When the gas-phase oxidative addition Ru(acac)2(CO) + N2H4 → Ru(acac)2(NH2)2(CO) (acac: acetylacetonate) is calculated with ωB97X-D3(BJ) (remark: a species has a lower, rearranged form), the Hirshfeld charge on the Ru in the product is 0.64 e.
We ran ωB97X-D3(BJ) on Ru(CH2CHCH2)2 + CH4 → RuH(CH2CHCH2)2(CH3) (gas phase, oxidative addition) (remark: a species has a lower, rearranged form) and found that its Hirshfeld charge on the Ru in the product is 0.36 e.